Relaxed structures from a DFT study of these cases:
- B on Si's site with added H near the interface of SiO2 on Si(001) (model 2)
- B on Si's site near the interface of SiO2 on Si(001) (model 2)

They can include metastable forms and reference structures, such as a clean host or a free molecule. Learned potentials proposed many of the starting structures, and made any amorphous part.

A periodic cell (BH7O84Si166), relaxed in r2SCAN:
258
Lattice="12.1738 0 0 0 12.1738 0 0.0833 -0.0539 29.9199" pbc="T T T"
H 12.124 8.178 0.052
Si 9.065 6.943 0.195
Si 7.027 10.743 0.537
Si 4.113 5.25 0.66
O 7.852 7.929 0.656
Si 0.934 0.406 0.816
O 8.605 5.569 0.92
H 3.524 1.228 1.12
Si 10.061 3.007 1.088
O 3.878 6.802 1.054
Si 11.162 7.751 1.083
O 2.045 11.42 1.14
Si 4.91 1.756 1.216
Si 0.026 4.093 1.211
Si 10.908 11.64 1.257
Si 7.319 8.836 1.936
O 2.988 9.098 1.883
Si 6.147 0.05 2.21
Si 8.736 4.59 2.229
Si 1.134 2.333 2.296
Si 4.74 3.758 2.363
Si 3.545 7.648 2.412
Si 9.922 1.147 2.481
Si 12.055 6.064 2.457
Si 10.993 9.649 2.462
Si 2.514 10.562 2.453
Si 6.741 4.267 3.533
Si 5.591 7.997 3.506
Si 7.931 0.655 3.635
Si 9.033 9.182 3.62
Si 4.355 11.492 3.615
Si 2.96 3.003 3.676
Si 1.798 6.673 3.699
Si 10.276 5.456 3.819
Si 0.636 10.219 3.827
Si 11.649 1.809 3.875
Si 6.132 6.121 4.895
Si 3.68 1.16 4.974
Si 7.309 2.47 4.991
Si 2.394 4.836 5.048
Si 9.643 7.346 5.048
Si 4.944 9.71 5.018
Si 8.494 10.987 5.019
Si 0.049 12.102 5.133
Si 10.973 3.651 5.159
Si 1.226 8.427 5.167
Si 4.295 5.474 6.308
Si 1.9 0.557 6.419
Si 5.489 1.82 6.354
Si 9.113 3.026 6.428
Si 7.858 6.695 6.406
Si 11.507 7.886 6.437
Si 3.108 9.089 6.406
Si 6.709 10.353 6.41
Si 10.335 11.534 6.411
Si 0.621 4.267 6.484
Si 6.094 0 7.749
Si 4.886 3.652 7.716
Si 3.687 7.265 7.747
Si 9.733 1.187 7.772
Si 1.257 2.395 7.769
Si 8.502 4.865 7.768
Si 12.149 6.085 7.82
Si 7.287 8.522 7.774
Si 10.947 9.726 7.792
Si 2.491 10.915 7.78
Si 7.91 0.582 9.128
Si 11.591 1.772 9.113
Si 3.075 3.03 9.116
Si 6.689 4.241 9.132
Si 1.843 6.706 9.124
Si 5.472 7.908 9.139
Si 9.117 9.108 9.133
Si 0.634 10.334 9.128
Si 4.296 11.554 9.141
Si 10.323 5.454 9.153
Si 3.67 1.197 10.5
Si 7.27 2.387 10.492
Si 10.955 3.592 10.456
Si 2.454 4.865 10.459
Si 6.107 6.091 10.482
Si 9.744 7.305 10.501
Si 1.24 8.528 10.511
Si 4.87 9.731 10.517
Si 8.525 10.935 10.494
Si 0.036 12.145 10.522
Si 9.129 2.946 11.802
Si 0.612 4.235 11.781
Si 4.286 5.477 11.826
Si 1.872 0.585 11.899
Si 5.456 1.798 11.908
Si 7.922 6.719 11.857
Si 11.571 7.92 11.861
Si 3.046 9.152 11.903
Si 6.7 10.356 11.86
Si 10.367 11.502 11.857
Si 8.537 4.811 13.085
Si 12.186 6.058 13.132
Si 9.718 1.126 13.204
Si 1.287 2.471 13.175
Si 4.845 3.665 13.227
Si 3.655 7.282 13.193
Si 7.367 8.585 13.238
Si 10.989 9.719 13.295
Si 2.433 10.94 13.346
Si 6.027 12.117 13.279
Si 11.612 1.782 14.428
Si 10.332 5.397 14.436
Si 6.773 4.197 14.494
Si 1.849 6.541 14.502
Si 5.506 7.964 14.521
Si 7.878 0.507 14.594
Si 2.998 3.253 14.634
Si 9.172 9.163 14.703
Si 0.597 10.325 14.739
Si 4.246 11.522 14.762
B 2.435 4.962 15.643
Si 6.542 6.206 15.662
Si 11.058 3.595 15.77
Si 9.525 7.106 15.835
Si 3.637 1.347 15.94
Si 7.43 2.42 15.877
Si 1.136 8.323 15.938
Si 12.157 0.118 15.985
Si 4.84 9.553 16.137
Si 8.503 10.98 16.151
O 7.973 6.636 16.374
Si 0.818 4.48 16.802
H 5.346 5.914 16.753
Si 3.601 5.852 17.006
Si 10.121 0.281 17.226
Si 5.543 2.007 17.189
Si 9.414 2.617 17.175
Si 11.55 7.225 17.15
Si 1.794 0.853 17.329
Si 3.127 8.221 17.28
O 0.102 5.808 17.51
Si 6.741 9.978 17.536
O 5.286 3.412 17.988
H 2.179 11.878 18.189
O 5.952 0.905 18.309
Si 1.451 2.943 18.45
O 9.17 3.376 18.636
O 11.308 7.862 18.62
Si 4.154 4.327 18.703
O 2.982 8.519 18.893
O 10.036 10.118 19.027
Si 6.008 11.628 19.008
O 2.889 3.399 19.122
Si 7.231 8.416 19.364
Si 10.534 11.626 19.356
O 6.228 7.117 19.453
O 8.791 7.906 19.484
O 0.348 2.966 19.649
Si 10.249 8.617 19.551
O 4.535 11.32 19.617
O 12.094 11.68 19.841
O 4.817 4.949 20.033
Si 8.907 3.196 20.228
O 7.062 11.684 20.244
O 7.919 1.944 20.459
Si 2.918 8.325 20.503
O 9.655 -0.021 20.617
Si 5.352 6.357 20.611
H 6.94 9.202 20.584
O 2.355 0.033 20.789
O 8.221 4.482 20.94
O 1.421 7.905 20.942
Si 8.144 0.436 20.997
O 10.294 2.875 20.988
O 4.057 7.265 20.985
O 10.965 8.728 20.989
Si 3.662 11.255 20.97
Si 11.894 2.786 21.122
O 3.216 9.731 21.222
Si 0.777 12.127 21.154
O 0.221 1.364 21.699
Si 12.178 7.944 21.728
O 11.661 6.42 21.814
O 6.285 5.969 21.887
O 0.166 3.908 22.179
O 4.568 11.698 22.223
Si 7.327 4.776 22.274
O 0.654 11.034 22.312
H 7.973 0.333 22.448
O 6.587 3.399 22.73
Si 12.003 5.297 22.91
O 0.128 8.666 23.181
O 8.24 5.226 23.542
Si 12.222 10.241 23.564
O 4.952 1.573 23.727
O 1.135 5.797 23.699
Si 4.596 0.006 23.76
O 10.705 10.768 23.786
O 10.812 5.244 23.982
Si 6.1 2.636 24.077
O 3.138 11.916 24.412
Si 9.408 4.781 24.583
O 5.705 11.406 24.629
O 9.51 3.168 24.715
O 7.303 1.84 24.831
O 8.199 10.633 24.759
O 5.606 6.351 24.948
O 6.306 8.882 24.942
O 0.953 10.517 24.885
O 3.226 5.232 24.993
Si 9.715 11.098 25.022
O 5.474 3.746 25.058
O 9.644 0.537 25.238
Si 1.64 5.41 25.169
Si 6.72 10.391 25.343
Si 8.807 1.911 25.441
Si 4.731 5.098 25.484
Si 2.385 10.988 25.493
O 0.968 3.981 25.59
Si 6.039 7.602 25.874
O 3.305 9.712 25.876
O 9.189 5.468 26.039
O 1.27 6.624 26.182
O 10.298 10.178 26.216
O 2.92 2.473 26.513
Si 1.383 2.915 26.747
O 7.374 7.255 26.716
O 0.456 1.561 26.81
O 4.845 7.904 26.921
O 2.16 11.767 26.889
O 8.751 2.234 27.022
O 6.672 10.533 26.975
O 4.717 5.15 27.102
H 3.625 2.626 27.151
Si 8.272 6.025 27.253
Si 3.724 8.998 27.278
O 12.012 8.503 27.486
Si 1.085 7.431 27.577
Si 11.124 9.877 27.561
Si 0.902 0.236 27.667
O 7.296 4.812 27.733
O 12.005 11.213 27.836
O 2.418 8.297 27.922
O 5.431 2.91 28.069
O 1.164 3.694 28.13
Si 5.764 4.505 28.135
O 5.505 0.29 28.261
O 4.415 10.051 28.311
Si 5.832 10.862 28.353
O 9.28 0.153 28.492
Si 8.869 1.721 28.534
O 9.147 6.58 28.506
O 0.914 6.276 28.719
O 10.004 9.788 28.754
Si 5.86 1.671 29.038
O 1.266 0.744 29.166
O 7.452 1.819 29.302
Si 1.313 4.787 29.288
O 9.874 2.648 29.397
O 5.491 5.123 29.595
Si 9.391 11.093 29.579
O 2.881 4.73 29.752

A periodic cell (BH7O84Si166), relaxed in r2SCAN:
258
Lattice="12.1738 0 0 0 12.1738 0 0.0833 -0.0539 29.9199" pbc="T T T"
H 12.118 8.182 0.06
Si 9.059 6.942 0.199
Si 7.025 10.744 0.547
Si 4.107 5.248 0.661
O 7.847 7.929 0.662
Si 0.927 0.41 0.827
O 8.598 5.57 0.926
H 3.518 1.228 1.126
Si 10.055 3.008 1.098
O 3.869 6.799 1.059
Si 11.154 7.752 1.089
O 2.037 11.422 1.147
Si 4.904 1.755 1.222
Si 0.019 4.094 1.219
Si 10.903 11.643 1.268
Si 7.313 8.836 1.942
O 2.98 9.098 1.889
Si 6.141 0.05 2.218
Si 8.728 4.592 2.236
Si 1.126 2.335 2.307
Si 4.733 3.758 2.367
Si 3.537 7.647 2.416
Si 9.913 1.149 2.49
Si 12.047 6.066 2.463
Si 10.985 9.65 2.469
Si 2.506 10.562 2.459
Si 6.732 4.269 3.54
Si 5.583 7.996 3.512
Si 7.921 0.658 3.646
Si 9.026 9.184 3.628
Si 4.347 11.493 3.622
Si 2.953 3.005 3.683
Si 1.789 6.674 3.704
Si 10.268 5.459 3.826
Si 0.628 10.221 3.833
Si 11.638 1.812 3.885
Si 6.122 6.121 4.904
Si 3.67 1.162 4.982
Si 7.299 2.474 5.002
Si 4.934 9.709 5.024
Si 8.485 10.989 5.028
Si 2.384 4.837 5.055
Si 9.633 7.348 5.056
Si 0.04 12.104 5.139
Si 10.961 3.656 5.168
Si 1.216 8.427 5.172
Si 4.282 5.475 6.316
Si 1.888 0.56 6.427
Si 5.476 1.823 6.364
Si 9.101 3.033 6.439
Si 7.849 6.696 6.415
Si 11.498 7.887 6.443
Si 3.096 9.089 6.41
Si 6.699 10.351 6.418
Si 10.326 11.539 6.418
Si 0.61 4.268 6.493
Si 4.87 3.656 7.728
Si 6.085 0.001 7.753
Si 9.727 1.194 7.779
Si 1.243 2.396 7.781
Si 8.489 4.869 7.784
Si 12.137 6.087 7.827
Si 3.672 7.267 7.755
Si 7.274 8.519 7.784
Si 10.935 9.728 7.795
Si 2.478 10.915 7.784
Si 7.904 0.583 9.127
Si 11.58 1.776 9.132
Si 3.058 3.035 9.132
Si 6.67 4.248 9.145
Si 1.827 6.71 9.134
Si 5.454 7.908 9.147
Si 9.108 9.106 9.138
Si 0.619 10.336 9.132
Si 4.283 11.557 9.141
Si 10.316 5.454 9.167
Si 3.659 1.196 10.503
Si 7.264 2.388 10.487
Si 10.945 3.596 10.482
Si 2.433 4.874 10.477
Si 6.079 6.096 10.503
Si 9.73 7.303 10.511
Si 1.22 8.533 10.519
Si 4.859 9.738 10.517
Si 8.517 10.936 10.491
Si 12.195 12.139 10.533
Si 9.109 2.951 11.813
Si 0.602 4.246 11.819
Si 1.862 0.58 11.904
Si 5.455 1.792 11.896
Si 4.25 5.483 11.857
Si 7.904 6.723 11.861
Si 11.555 7.926 11.878
Si 3.025 9.175 11.898
Si 6.692 10.361 11.852
Si 10.354 11.485 11.868
Si 8.49 4.812 13.089
Si 9.7 1.116 13.194
Si 1.277 2.459 13.188
Si 4.858 3.65 13.224
Si 12.131 6.063 13.177
Si 3.645 7.33 13.204
Si 7.349 8.595 13.228
Si 10.965 9.705 13.329
Si 6.024 12.119 13.271
Si 2.423 10.945 13.363
Si 11.591 1.769 14.415
H 2.576 5.122 14.412
Si 6.732 4.252 14.52
Si 10.253 5.411 14.465
Si 1.778 6.702 14.524
Si 5.514 7.962 14.515
Si 7.87 0.506 14.592
Si 3.048 3.135 14.639
Si 9.131 9.142 14.725
Si 0.587 10.324 14.759
Si 4.258 11.511 14.76
B 2.541 4.947 15.648
Si 11.031 3.59 15.733
Si 7.428 2.438 15.841
Si 6.298 6.174 15.8
Si 9.363 7.075 15.891
Si 12.148 0.127 15.987
Si 3.674 1.295 15.998
Si 1.098 8.375 16.077
Si 4.84 9.562 16.123
Si 8.494 10.981 16.154
O 7.819 6.624 16.439
Si 0.813 4.488 16.681
Si 4.019 5.92 16.83
Si 10.11 0.29 17.222
Si 5.599 1.998 17.209
Si 9.4 2.616 17.156
Si 11.452 7.194 17.18
Si 1.782 0.87 17.335
Si 3.195 8.175 17.277
O 0.101 5.802 17.397
Si 6.737 9.977 17.53
O 5.364 3.384 18.029
H 2.141 11.914 18.229
O 6.038 0.896 18.313
Si 1.481 3.011 18.371
O 9.147 3.379 18.611
Si 4.229 4.396 18.6
O 11.197 7.65 18.715
O 3.058 8.452 18.895
O 10.235 10.079 18.901
O 2.92 3.504 18.976
Si 6.04 11.62 19.013
Si 10.597 11.605 19.321
Si 7.18 8.463 19.399
O 6.253 7.112 19.465
O 0.399 3.081 19.589
O 8.752 8.06 19.633
Si 10.267 8.623 19.584
O 4.559 11.347 19.616
O 12.146 11.73 19.826
O 4.794 4.987 19.992
Si 8.931 3.174 20.206
O 7.087 11.653 20.256
O 7.99 1.892 20.456
Si 2.956 8.313 20.506
Si 5.365 6.356 20.614
H 6.753 9.242 20.583
O 9.683 12.037 20.595
O 2.4 0.057 20.797
O 10.345 2.87 20.917
O 8.242 4.445 20.941
O 1.451 7.897 20.933
Si 8.197 0.382 20.993
O 4.098 7.282 21.038
O 11.028 8.81 20.991
Si 3.69 11.261 20.97
Si 0.819 0.009 21.143
Si 11.945 2.856 21.057
O 3.217 9.742 21.194
O 0.302 1.45 21.638
Si 12.217 7.992 21.731
O 11.644 6.492 21.846
O 6.295 5.931 21.88
O 0.169 3.981 22.128
O 4.593 11.67 22.238
Si 7.341 4.747 22.267
O 0.654 11.128 22.331
H 8.044 0.289 22.447
O 6.604 3.369 22.722
Si 11.999 5.34 22.907
O 0.198 8.727 23.173
O 8.242 5.207 23.541
Si 0.067 10.296 23.565
O 4.962 1.564 23.727
O 1.131 5.819 23.709
Si 4.611 -0.003 23.769
O 10.71 10.775 23.79
O 10.812 5.243 23.98
Si 6.109 2.627 24.076
O 3.154 11.921 24.424
Si 9.412 4.775 24.585
O 5.718 11.407 24.65
O 9.521 3.164 24.726
O 7.309 1.838 24.841
O 8.208 10.627 24.772
O 5.603 6.352 24.945
O 0.952 10.568 24.901
O 5.479 3.747 25.043
O 3.225 5.228 24.991
O 6.311 8.881 24.951
Si 9.723 11.098 25.03
Si 1.64 5.414 25.173
O 9.649 0.536 25.252
Si 6.731 10.386 25.357
Si 8.812 1.91 25.451
Si 4.731 5.095 25.477
Si 2.392 11.007 25.509
O 0.963 3.985 25.589
Si 6.035 7.599 25.876
O 3.294 9.718 25.89
O 9.187 5.466 26.039
O 1.277 6.621 26.196
O 10.309 10.18 26.224
O 2.918 2.493 26.515
Si 1.378 2.923 26.749
O 7.367 7.247 26.723
O 0.457 1.564 26.816
O 4.839 7.902 26.92
O 2.176 11.786 26.909
O 8.753 2.236 27.031
O 6.682 10.526 26.99
O 4.721 5.144 27.096
H 3.617 2.621 27.166
Si 8.269 6.019 27.256
Si 3.722 8.998 27.286
O 12.017 8.505 27.495
Si 1.088 7.431 27.588
Si 11.132 9.88 27.57
Si 0.906 0.244 27.678
O 7.297 4.805 27.739
O 12.017 11.213 27.846
O 2.421 8.296 27.937
O 5.429 2.906 28.074
O 1.15 3.701 28.132
Si 5.762 4.501 28.135
O 5.507 0.286 28.267
O 4.42 10.047 28.319
Si 5.836 10.859 28.362
O 9.28 0.155 28.5
Si 8.868 1.722 28.543
O 9.142 6.577 28.51
O 0.911 6.279 28.734
O 10.009 9.792 28.762
Si 5.858 1.669 29.044
O 1.26 0.756 29.178
O 7.45 1.817 29.31
Si 1.306 4.787 29.295
O 9.87 2.65 29.407
O 5.483 5.123 29.593
Si 9.391 11.094 29.587
O 2.874 4.724 29.756

A periodic cell (BH7O84Si166, charge -1, net moment 1 μB), relaxed in r2SCAN:
258
Lattice="12.1738 0 0 0 12.1738 0 0.0833 -0.0539 29.9199" pbc="T T T"
H 12.152 8.201 0.044
Si 9.092 6.954 0.188
Si 7.036 10.753 0.531
Si 4.127 5.276 0.662
O 7.88 7.939 0.657
Si 0.954 0.418 0.802
O 8.639 5.578 0.911
O 3.907 6.832 1.05
H 3.547 1.253 1.138
Si 10.079 3.024 1.111
Si 11.19 7.773 1.076
O 2.074 11.445 1.133
Si 4.934 1.778 1.229
Si 0.04 4.114 1.226
Si 10.93 11.656 1.258
Si 7.346 8.854 1.935
O 3.021 9.133 1.875
Si 6.175 0.069 2.211
Si 8.761 4.62 2.239
Si 1.161 2.352 2.286
Si 4.764 3.788 2.362
Si 3.575 7.683 2.407
Si 9.952 1.163 2.49
Si 12.086 6.097 2.456
Si 11.025 9.67 2.463
Si 2.543 10.595 2.451
Si 6.763 4.307 3.531
Si 5.618 8.033 3.504
Si 7.958 0.684 3.637
Si 9.06 9.217 3.618
Si 4.381 11.527 3.616
Si 2.983 3.038 3.671
Si 1.828 6.718 3.696
Si 10.304 5.499 3.818
Si 0.667 10.258 3.825
Si 11.68 1.841 3.875
Si 6.163 6.164 4.892
Si 3.71 1.202 4.97
Si 7.336 2.509 4.982
Si 2.426 4.88 5.037
Si 9.677 7.389 5.05
Si 4.975 9.75 5.017
Si 8.527 11.022 5.024
Si 0.081 12.142 5.137
Si 11.007 3.694 5.152
Si 1.266 8.475 5.168
Si 5.517 1.868 6.349
Si 4.324 5.525 6.299
Si 1.932 0.609 6.418
Si 9.139 3.078 6.413
Si 7.888 6.745 6.402
Si 11.546 7.94 6.434
Si 3.144 9.144 6.412
Si 6.736 10.401 6.412
Si 10.368 11.579 6.417
Si 0.655 4.323 6.474
Si 6.118 0.053 7.749
Si 4.922 3.709 7.704
Si 3.724 7.316 7.745
Si 9.755 1.246 7.758
Si 1.297 2.458 7.759
Si 8.536 4.918 7.758
Si 0.023 6.144 7.812
Si 7.317 8.573 7.77
Si 10.991 9.774 7.799
Si 2.532 10.98 7.787
Si 7.93 0.651 9.119
Si 11.615 1.849 9.08
Si 3.118 3.098 9.11
Si 6.719 4.307 9.121
Si 10.362 5.526 9.129
Si 1.89 6.758 9.13
Si 5.504 7.966 9.139
Si 9.146 9.168 9.125
Si 0.685 10.385 9.134
Si 4.325 11.633 9.163
Si 10.999 3.675 10.425
Si 0.063 0.052 10.473
Si 3.718 1.299 10.524
Si 7.289 2.46 10.486
Si 2.518 4.923 10.472
Si 6.142 6.152 10.484
Si 9.772 7.365 10.488
Si 1.307 8.576 10.526
Si 4.89 9.79 10.514
Si 8.549 11.004 10.473
Si 9.161 3.055 11.752
Si 0.66 4.295 11.76
Si 11.605 7.99 11.831
Si 6.717 10.437 11.834
Si 10.4 11.597 11.806
Si 1.877 0.674 11.86
Si 4.346 5.541 11.863
Si 7.954 6.784 11.854
Si 5.497 1.932 11.96
Si 3.114 9.178 11.952
Si 9.769 1.249 13.123
Si 8.562 4.874 13.087
Si 0.072 6.128 13.087
Si 1.325 2.544 13.176
Si 7.389 8.672 13.201
Si 11.032 9.822 13.228
Si 6.049 0.028 13.252
Si 3.793 7.32 13.289
Si 2.435 11.029 13.277
Si 4.949 3.813 13.355
Si 11.623 1.874 14.42
Si 10.391 5.462 14.369
Si 7.934 0.652 14.487
Si 1.884 6.591 14.489
Si 9.216 9.252 14.591
Si 3.015 3.35 14.656
Si 6.898 4.402 14.682
Si 5.702 7.949 14.652
Si 0.62 10.41 14.69
Si 4.224 11.602 14.688
B 2.284 4.99 15.656
Si 9.54 7.192 15.693
Si 10.975 3.648 15.78
Si 3.63 1.397 15.925
Si 7.41 2.446 15.908
Si 7.187 6.464 15.939
Si 1.162 8.411 15.876
Si 12.152 0.182 15.958
Si 4.76 9.637 16.015
Si 8.553 11.123 15.976
H 4.914 5.919 16.204
Si 0.7 4.551 16.786
Si 3.584 5.925 16.888
Si 11.547 7.341 17.027
Si 6.557 10.62 17.088
Si 10.129 0.276 17.231
Si 5.491 2.073 17.226
Si 9.374 2.618 17.2
Si 1.769 0.943 17.299
Si 3.112 8.25 17.26
O 12.19 5.912 17.481
O 7.017 6.468 17.602
O 5.224 3.559 17.837
H 2.125 11.976 18.182
H 7.067 8.89 18.323
Si 1.405 3.042 18.423
O 11.322 8.116 18.436
O 5.755 1.162 18.564
Si 4.111 4.458 18.606
O 9.12 3.384 18.664
Si 7.339 7.513 18.809
O 3.006 8.489 18.899
Si 5.926 11.779 18.975
O 2.854 3.511 19.057
O 9.722 10.033 19.154
O 8.884 7.526 19.341
Si 10.405 11.5 19.352
Si 10.167 8.518 19.468
O 4.502 11.267 19.571
O 0.334 3.009 19.662
O 11.974 11.456 19.836
O 4.821 4.976 19.968
O 6.32 7.208 20.013
Si 8.851 3.192 20.249
O 7.024 11.653 20.172
O 7.879 1.927 20.482
Si 2.884 8.281 20.499
O 9.606 -0.012 20.606
O 2.262 12.091 20.702
Si 5.257 6.278 20.798
O 1.355 7.919 20.889
O 10.865 8.544 20.92
Si 3.612 11.208 20.914
Si 8.082 0.403 20.971
O 10.253 2.91 21.002
O 8.119 4.456 20.979
Si 11.854 2.74 21.102
O 3.923 7.164 21.076
Si 0.688 12.007 21.087
O 3.233 9.675 21.232
O 0.124 1.262 21.577
Si 12.117 7.852 21.671
O 11.698 6.298 21.775
O 6.047 5.715 22.106
O 0.158 3.778 22.242
O 4.489 11.747 22.16
O 0.619 10.979 22.315
H 7.881 0.258 22.417
Si 7.252 4.654 22.35
O 6.664 3.208 22.807
Si 11.996 5.202 22.909
O 12.203 8.591 23.124
Si 12.18 10.158 23.54
O 8.184 5.176 23.581
O 1.111 5.734 23.709
Si 4.538 12.125 23.723
O 4.901 1.514 23.816
O 10.678 10.716 23.794
O 10.777 5.183 23.956
Si 6.087 2.535 24.158
O 3.086 11.823 24.369
O 5.66 11.315 24.544
Si 9.381 4.729 24.583
O 9.451 3.112 24.7
O 8.172 10.617 24.75
O 6.307 8.839 24.95
O 0.929 10.387 24.864
O 7.257 1.737 24.965
O 3.22 5.195 24.998
O 5.595 6.326 24.973
Si 9.693 11.057 25.028
O 5.475 3.715 25.067
Si 1.635 5.384 25.178
O 9.641 0.494 25.265
Si 6.69 10.363 25.316
Si 8.795 1.862 25.477
Si 4.726 5.065 25.489
Si 2.348 10.903 25.464
O 0.96 3.968 25.632
Si 6.042 7.572 25.893
O 3.297 9.657 25.877
O 9.201 5.423 26.045
O 1.278 6.62 26.171
O 10.261 10.132 26.226
O 2.92 2.437 26.527
O 7.39 7.228 26.716
O 0.452 1.545 26.812
Si 1.388 2.892 26.771
O 2.121 11.715 26.842
O 6.629 10.546 26.945
O 8.811 2.239 27.045
O 4.865 7.889 26.957
O 4.709 5.126 27.108
H 3.629 2.602 27.158
Si 8.289 6 27.255
Si 3.726 8.974 27.291
O 12.011 8.489 27.483
Si 0.893 0.207 27.648
Si 1.083 7.416 27.572
Si 11.11 9.855 27.562
O 7.302 4.797 27.738
O 11.981 11.199 27.82
O 2.419 8.272 27.935
O 5.439 2.904 28.078
Si 5.768 4.498 28.14
O 1.192 3.656 28.167
O 5.494 0.291 28.273
O 4.402 10.05 28.311
Si 5.821 10.863 28.344
O 9.304 0.153 28.504
O 9.164 6.573 28.5
Si 8.895 1.72 28.555
O 0.898 6.253 28.701
O 10.006 9.778 28.771
Si 5.87 1.668 29.049
O 1.285 0.713 29.14
O 7.465 1.807 29.298
Si 1.32 4.782 29.299
O 9.885 2.655 29.422
O 5.5 5.136 29.59
Si 9.404 11.093 29.593
O 2.89 4.762 29.758
